First-principles data

At the r²SCAN+U, with Eu²⁺ and U = 5 eV level, EuHf(BO3)2 (R-3, no. 148) shows an electronic band gap from Hubbard-corrected r2SCAN with 4f states included of 3.42 eV.
According to r²SCAN+U, with Eu³⁺ and U = 5 eV, NaEu(CO3)2 (R-3, no. 148) (U: 5, valence: 3) has an electronic band gap from Hubbard-corrected r2SCAN with 4f states included of 1.39 eV.